First-principles data

* Pd3B in Pnma: r2SCAN+SOC D(E) averaged from about 0.4 eV below to about 0.4 eV above E_F 0.356 states/eV per atom